Simulation summary

crystal & space group & method & enthalpy of formation [eV per atom] \\
\hline
CaBiFeTiO₆ & R3, rhombohedral & r²SCAN+U & -2.47 \\
Zn8Si18O41(BO3)2 & P1 & r²SCAN & -2.68 \\
Mg₄Ti₂O₃N₃ & P3̄m1, trigonal & r²SCAN & -2.35 \\
Sr₂MgTeO₆ & I4/m, tetragonal & r²SCAN & -2.55 \\
Mo₇Tc & Im3̄m, cubic & r²SCAN & 0.01 \\
PbSb2O6-type SrSb2O6 & P-31m & r²SCAN+rVV10 & -2.14 \\
Ge₂Si & Cmc2₁, orthorhombic & HSE06 & 0.03 \\
hcp Ag & P63/mmc & r²SCAN & 0.01 \\